| Formula | Symmetry | Case | Theory | Remark | Net spin on all the Hf atoms [electrons] | Net spin on all the O atoms [electrons] | Net spin on all the S atoms [electrons] | Net spin on all the Si atoms [electrons] |
|---|---|---|---|---|---|---|---|---|
| monoclinic HfO2 | P21/c | S on O's site next to Si on Hf's site, charge -1, spin 1/2, on the O site with 4 Hf at a mean 2.20 Å, about C1 symmetry | PBEsol on HSE06 geometries | this charge is never the stable one | 0.24 | 0.30 | 0.13 | 0.33 |